Calculated properties

At the r2SCAN level, the (010) surface of Zr4ON3 [Cmmm] shows a surface formation energy of 1.58 J/m2.

According to r2SCAN+U+rVV10, Cu$_5$O$_5$N(01$\bar{1}$) [P$\bar{1}$] has a surface formation energy of 1.39 J/m2.

According to r2SCAN, the (100) facet of niobium vanadium cobalt silicide NbVCo$_2$Si$_2$ [P$\bar{4}$m2] (treated as non-magnetic) (remark: may be polar) has a surface formation energy of 2.84 J/m2.

At the r2SCAN level, the (105) facet of calcium iron arsenide CaFe$_2$As$_2$ [I4/mmm] shows a surface formation energy of 0.69 J/m2.

According to r2SCAN, the (130) surface of CoCuIn2Sn4 [C2/m] (no spin) (remark: perhaps lowered by a distortion) has a surface formation energy of 0.56 J/m2.

According to r2SCAN, TbCu2Si2(103) [I4/mmm, no. 139] has a surface formation energy of 1.44 J/m2.

At the r2SCAN level, the (113) facet of beryllium rhenium nitride BeRe$_3$N$_6$ [Cmc2$_1$] shows a surface formation energy of 1.40 J/m2.

According to r2SCAN, the (100) facet of Nb-Fe-Ga compound Nb$_4$FeGa [P4/mcc] has a surface formation energy of 2.26 J/m2.

According to r2SCAN+rVV10, spinel CdSc$_2$Se$_4$(310) has a surface formation energy of 0.75 J/m2.

At the r2SCAN level, the (010) facet of Fe-Co compound Fe$_3$Co$_5$ [Cmmm] shows a surface formation energy of 2.54 J/m2.

According to PBEsol, the (10$\bar{1}$7) facet of lead platinum iridium oxide Pb$_4$PtIr$_3$O$_{14}$ [R$\bar{3}$m] has a surface formation energy of 1.20 J/m2.

According to r2SCAN+rVV10, the (10-10) surface of Y2ThO4ClF [P-3m1] has a surface formation energy of 0.91 J/m2.

At the r2SCAN level, the (101) facet of titanium iron antimonide TiFeSb [Pnma] shows a surface formation energy of 0.98 J/m2.

At the r2SCAN+rVV10 level, the (10$\bar{1}$0) facet of potassium cadmium telluride K$_2$Cd$_3$Te$_4$ [P$\bar{3}$m1] shows a surface formation energy of 0.33 J/m2.

According to r2SCAN, the (0001) surface of InGaTeO6 [P-31c] (remark: may be polar) has a surface formation energy of 2.44 J/m2.

According to r2SCAN, the (010) facet of sodium chromium oxide Na$_2$CrO$_3$ [Cc] has a surface formation energy of 0.96 J/m2.